First-principles data

formula & symmetry & method & mean electron effective mass [m_e] \\
\hline
Sr$_{3}$ZrSn$_{2}$O$_{9}$ & Cmmm, No. 65 & GGA-PBEsol & 0.31 \\
BaAl2HfO6 & P4/mmm & WC & 0.54 \\